Ni$_{6}$CuZn (P-6m2); DFT-r2SCAN; density of states at the Fermi energy 0.71 per eV per atom
IrPdAl2 (Fm-3m); DFT-r2SCAN; density of states at the Fermi energy 0.40 per eV per atom
NiRh6Ir2 (P-1); DFT-r2SCAN; density of states at the Fermi energy 1.30 per eV per atom
Cs$_{5}$Hg$_{19}$ (I4/m); DFT-r2SCAN; density of states at the Fermi energy 0.36 per eV per atom
Mg$_{2}$IrGe$_{2}$ (P4/mbm); DFT-r2SCAN; density of states at the Fermi energy 0.15 per eV per atom
Ca$_{2}$PdIn (R3m); r2SCAN+rVV10; density of states at the Fermi energy 0.68 per eV per atom
MgVRuIr (F-43m); DFT-r2SCAN; density of states at the Fermi energy 0.093 per eV per atom
Hf4MoPd (P4/mmm); DFT-r2SCAN; density of states at the Fermi energy 1.16 per eV per atom
CuCo$_{2}$S$_{4}$ (Fd-3m); DFT-r2SCAN; density of states at the Fermi energy 0.58 per eV per atom
ScNi$_{4}$P$_{2}$ (P4$_{2}$/mnm); DFT-r2SCAN; density of states at the Fermi energy 0.68 per eV per atom
Ni$_{3}$Pt$_{4}$B$_{2}$ (C2/m); DFT-r2SCAN; density of states at the Fermi energy 0.51 per eV per atom
Sr$_{2}$Pd$_{6}$BiSb (C2/m); DFT-r2SCAN; density of states at the Fermi energy 0.41 per eV per atom